DFT results

According to TASK, a neutral In-on-Rh antisite in YRhInGa4 (P4/mmm) (28-atom cell) has a density of states within about 0.4 eV of the Fermi level of 0.307 states/eV per atom.
At the hybrid DFT (HSE06) level, the Pb$_{\mathrm{Al}}$ defect in D03 Cu$_{3}$Al (1 in 8) shows a density of states within about 0.4 eV of the Fermi level of 0.230 states/eV per atom.